Crystal	Symmetry	System	Method	Result
Cu3WAsSe3	Cmm2	no spin	DFT (r2SCAN)	V/N 21.8 Å³/atom
Nb3W2Si3C	P63/mcm	(11-20) surface	r2SCAN+rVV10	surface formation energy 2.60 J/m^2
magnesium vanadium oxide MgVO2	R-3m	-	hybrid DFT (HSE06)	theoretical E_g 3.25 eV
K2LiAg3Sb2S8	P-4	-	DFT (r2SCAN)	V/N 25.1 Å³/atom
SrCaHf2O6	R-3	-	DFT (r2SCAN)	bulk modulus K 133 GPa
vanadium molybdenum oxide V2Mo2O11	Cc	-	DFT (r2SCAN)	V/N 13.1 Å³/atom
TaWTcC2N	Pmm2	-	DFT (r2SCAN)	bulk modulus K 382 GPa
Se33S4	C2	H interstitial	the study of a defect (r2SCAN+rVV10, against HSE06's band edges)	defect formation energy E_f (E_F at midgap, most favorable chemical potentials) 1.13 eV
hafnium tungsten carbide Hf15WC16	Im-3m	-	DFT (r2SCAN)	bulk modulus K 255 GPa
TlAgZnGeS4	I-4	-	hybrid DFT (HSE06)	theoretical minimum direct energy gap 3.00 eV
Sr3AlO4F	I4/mcm	-	DFT (r2SCAN)	density ρ 4.87 g/cc; energy above the convex hull of competing phases -20 meV per atom; cohesive energy E_c 5.70 eV per atom
strontium aluminum oxide SrAl2O4	Fd-3m	-	DFT (r2SCAN)	density ρ 4.21 g/cc; energy above the convex hull of competing phases 326 meV per atom; cohesive energy E_c 5.90 eV per atom